Task: estimate the r2SCAN+U result for SrMn(CO₃)₂ (R3̄, no. 148).
Answer: electron effective mass in the ab plane 1.2 mₑ and effective electron mass in the c direction 2.4 mₑ

Q: What does r²SCAN give for K₃La₂PrO₆ (C2/m, no. 12)?
A: The m_e* (⊥ ab) is 0.70 mₑ, the a-axis electron effective mass is 0.88 mₑ and the electron effective mass along the b axis is 0.88 mₑ.

Q: What does r2SCAN+rVV10 give for Rb₃Mg₂Br₂Cl₅ (I4/mmm, no. 139)?
A: The electron effective mass in the ab plane is 0.39 mₑ and the effective electron mass in the c direction is 0.51 mₑ.

Task: estimate the r2SCAN+rVV10 result for K₃InP₂ (Ibam, no. 72).
Answer: a-axis electron effective mass 0.19 mₑ, effective electron mass in the c direction 0.21 mₑ and electron effective mass along the b axis 0.22 mₑ

Task: estimate the r2SCAN+rVV10 result for ScBr₃ (C2/m, no. 12).
Answer: electron effective mass along the b axis 1.4 mₑ, effective electron mass at 18° to the a* axis 1.8 mₑ and effective mass of electrons at an angle of 18° to the crystallographic c axis 3.3 mₑ

Q: What does r2SCAN+U give for Ba3Fe2MoO9 (P-3m1)?
A: The electron effective mass in the ab plane is 1.7 mₑ and the effective electron mass in the c direction is 3.7 mₑ.

Q: What does r2SCAN+U+rVV10 give for TlFe2AuBr8 (P-1)?
A: The effective mass of electrons at an angle of 14° to the crystallographic c axis is 12 mₑ, the electron effective mass m_e* at 15° to [11̄0] is 29 mₑ and the electron effective mass m_e* at 17° to [111̄] is 41 mₑ.

Task: estimate the r2SCAN+rVV10 result for C15H21Br3 (R3).
Answer: electron effective mass in the ab plane 7.6 mₑ and effective electron mass in the c direction 2.0 mₑ

Q: What does r²SCAN give for Ruddlesden–Popper K₃Cd₂F₇?
A: The electron effective mass in the ab plane is 0.51 mₑ and the effective electron mass in the c direction is 0.62 mₑ.

Task: estimate the r²SCAN result for Pb4LaSb3O13 (R3m).
Answer: electron effective mass in the ab plane 0.42 mₑ and effective electron mass in the c direction 0.37 mₑ

Task: estimate the r2SCAN+rVV10 result for KTlAgBr₆ (C2, no. 5).
Answer: electron effective mass along the b axis 2.1 mₑ, effective mass of electrons at an angle of 2° to the crystallographic c axis 12 mₑ and effective electron mass at 2° to the a* axis 43 mₑ

Task: estimate the r²SCAN result for Rb₄Cd₃F₁₀ (I4/mmm, no. 139).
Answer: electron effective mass in the ab plane 0.47 mₑ and effective electron mass in the c direction 0.66 mₑ

Q: What does r²SCAN give for ThCu₂P₂ (P3̄m1, no. 164)?
A: The electron effective mass in the ab plane is 0.45 mₑ and the effective electron mass in the c direction is 0.17 mₑ.

Task: estimate the r2SCAN+rVV10 result for KLaTeSe (R3m, no. 160).
Answer: electron effective mass in the ab plane 0.60 mₑ and effective electron mass in the c direction 0.70 mₑ

Q: What does r²SCAN give for K₂PtPu₃O₁₂ (P1, no. 1)?
A: The electron effective mass m* along a direction tilted 15° from the reciprocal axis b* is 3.6 mₑ, the electron effective mass m_e* at 11° to [101̄] is 5.6 mₑ and the electron effective mass m_e* at 11° to [111] is 12 mₑ.

Task: estimate the r²SCAN result for SrZn₂P₂ (I4/mmm, no. 139).
Answer: electron effective mass in the ab plane 0.21 mₑ and effective electron mass in the c direction 1.2 mₑ

Q: What does r2SCAN+U give for Sr₃LaV₂O₈ (Amm2, no. 38)?
A: The a-axis electron effective mass is 1.1 mₑ and the electron effective mass along the b axis is 1.5 mₑ.

Q: What does r2SCAN+rVV10 give for LiCdTeI (R3m, no. 160)?
A: The electron effective mass in the ab plane is 0.14 mₑ and the effective electron mass in the c direction is 0.34 mₑ.

Q: What does r²SCAN give for Na₂TlYF₈ (Pmmm, no. 47)?
A: The a-axis electron effective mass is 0.73 mₑ, the electron effective mass along the b axis is 1.1 mₑ and the effective electron mass in the c direction is 1.1 mₑ.

Q: What does r²SCAN give for ZnSeF (C2, no. 5)?
A: The effective electron mass in the c direction is 0.19 mₑ, the electron effective mass m* parallel to the reciprocal axis a* is 2.0 mₑ and the electron effective mass along the b axis is 2.5 mₑ.

Q: What does r2SCAN+rVV10 give for SrBi2S4 (R-3m)?
A: The electron effective mass in the ab plane is 0.22 mₑ.

Q: What does r²SCAN give for KAu(IO₃)₄ (P1, no. 1)?
A: The effective mass of electrons at an angle of 3° to the crystallographic c axis is 3.8 mₑ, the electron effective mass m* along a direction tilted 12° from the reciprocal axis b* is 6.5 mₑ and the electron effective mass in a direction tilted 12 degrees from the a axis is 38 mₑ.

Q: What does r2SCAN+rVV10 give for C₂₂H₁₈ (P1̄, no. 2)?
A: The electron effective mass m_e* at 12° to [110] is 1.6 mₑ, the effective mass of electrons at an angle of 8° to the crystallographic c axis is 1.9 mₑ and the effective electron mass at 22° to the a* axis is 6.2 mₑ.

Q: What does r2SCAN+U give for Cs₂KWF₆ (R3̄m, no. 166)?
A: The electron effective mass in the ab plane is 0.49 mₑ and the effective electron mass in the c direction is 0.48 mₑ.

Q: What does r2SCAN+rVV10 give for C₁₂H₁₇NO₃ (P1̄, no. 2)?
A: The electron effective mass m_e* at 3° to [110] is 7.1 mₑ.

Task: estimate the r²SCAN result for MgZn₄(Se₂O₄)(Se₂O₅)₂(SeO₃)₂ (P1, no. 1).
Answer: effective electron mass at 19° to the a* axis 1.2 mₑ, electron effective mass m_e* at 16° to [11̄1̄] 4.4 mₑ and m_e* at 16° from b 23 mₑ

Task: estimate the r²SCAN result for YAg₂BiSe₄ (P2/m, no. 10).
Answer: electron effective mass along the b axis 0.14 mₑ, electron effective mass m_e* at 12° to [101̄] 0.27 mₑ and electron effective mass m_e* at 14° to [101] 0.33 mₑ

Q: What does r2SCAN+rVV10 give for AuSBr (P21/c)?
A: The electron effective mass along the b axis is 0.84 mₑ, the effective mass of electrons at an angle of 20° to the crystallographic c axis is 1.4 mₑ and the effective electron mass at 20° to the a* axis is 3.5 mₑ.

Task: estimate the r2SCAN+U result for Sr3Cr2O8 (P1).
Answer: electron effective mass m_e* at 17° to [11̄0] 4.8 mₑ, electron effective mass m_e* at 15° to [111̄] 9.0 mₑ and electron effective mass m_e* at 8° to [101] 12 mₑ

Q: What does r²SCAN give for In₃O₃(PO₄) (R3m, no. 160)?
A: The electron effective mass in the ab plane is 0.33 mₑ and the effective electron mass in the c direction is 0.31 mₑ.

Task: estimate the r2SCAN+U result for Zn2VO4 (Imma).
Answer: effective electron mass in the c direction 3.5 mₑ, a-axis electron effective mass 6.9 mₑ and electron effective mass along the b axis 9.2 mₑ

Task: estimate the r2SCAN+rVV10 result for Cs2AgCl5 (I4mm).
Answer: electron effective mass in the ab plane 4.5 mₑ